When WNi2Pt4Cu5 (Cm, #8) is calculated with DFT (r2SCAN), the mean atomic volume is 13.1 Å3/atom.